1. CaMgSn2O6 (C2/m), 2 + 2 superlattice: HSE mean distance from Ca to its 8 nearest neighbours 2.456 Å, mean distance from Mg to its 8 nearest neighbours 2.368 Å
2. CaIr$_2$O$_6$Sr (C2/m), 2 + 2 superlattice: r²SCAN mean distance from Ca to its 8 nearest neighbours 2.461 Å, mean distance from Sr to its 8 nearest neighbours 2.541 Å